{"formula": "Si–N bond-breaking reaction between H2F3⁻ and a cluster mimicking silicon nitride (Si(NH2)F2-N(SiH3)2) under aqueous conditions", "case": "3 further explicit waters, etchant at 1 mol/L, associative path", "xc": "PBE0-D3(BJ)/SMD//B3LYP-D4", "remark": "this method missed its lab check", "Gibbs energy of the fourth transition state relative to the separated reactants (2 H transfers, 25 °C) [kJ/mol]": -42.8, "Gibbs energy of the fourth intermediate relative to the separated reactants (adduct, 25 °C) [kJ/mol]": -76.3, "Gibbs energy of the fifth transition state relative to the separated reactants (Si-N breaks, 25 °C) [kJ/mol]": -51.4, "Gibbs energy of the product complex relative to the separated reactants (25 °C) [kJ/mol]": -120.8}